Compound, Symmetry, System, Theory, Result
rhombohedral SrLaNO, "R3m, No. 160", -, DFT-HSE06, formation enthalpy -2.1 eV per atom
tetragonal TaFeNi2, "P4/mmm, No. 123", -, OFR2, net spin moment 0.2 μB/atom
cubic ordered RhAl0.5Ga0.5, "Fm-3m, No. 225", "m/n superlattice, m = 1, n = 1", DFT (LDA), density of electronic states g(E) within roughly 0.4 eV on either side of the Fermi level 0.414 states/eV per atom
Sr2SbBr, R-3m, -, DFT-HSE06, theoretical band gap Eg 1.6 eV
MgZnS2, P3m1, 2 + 2 superlattice, DFT-r2SCAN, electron band mass 0.23 m0
tetragonal Sc4Ru2LiCu, "P4/mmm, No. 123", "m/n superlattice, m = 1, n = 1", DFT-PBEsol, formation enthalpy -0.4 eV per atom
hexagonal TiCuAu, "P6/mmm, No. 191", "m/n superlattice, m = 1, n = 1", DFT-PBEsol, mean atomic volume 15 Å3/atom
orthorhombic Rb2Pt3Se4, "Fmmm, No. 69", -, MS2, harmonic mean of the directional hole effective masses 0.801 m0